Calculated properties

We ran PET-OMAD-S (machine-learned potential) on TiV2 (P63/mmc) (remark: without LO-TO splitting) and found that its top zone-centre optical mode is 341 cm-1.

When Ag2Cu7 (R-3) is calculated with EAM (force field) (remark: without LO-TO splitting), the top zone-centre optical mode is 245 cm-1.

We ran PBEsol on Cd4SnS4Se (R3m) (remark: without LO-TO splitting) and found that its top zone-centre optical mode is 254 cm-1.

We ran PBEsol on AgAl5Ni4 (#123) (remark: without LO-TO splitting) and found that its top zone-centre optical mode is 370 cm-1.